DFT results

compound & case & functional & remark & quadrupole coupling C_Q of ¹⁷O [MHz] & field-gradient asymmetry η \\
\hline
amorphous In-Ga oxide (In:Ga = 1:2) & O atom (bonded to 1 In and 2 Ga; 2.46 Å from the defect) at an O vacancy holding one H (charge +1; as H on metal; the missing O was bonded to 3 Ga; nearest metals Ga at 1.6 Å, Ga at 2.8 Å, Ga at 2.9 Å, In at 3.1 Å and Ga at 3.5 Å) & r2SCAN & such values missed their lab check; a learned potential made the glass & -6.11 & 0.54 \\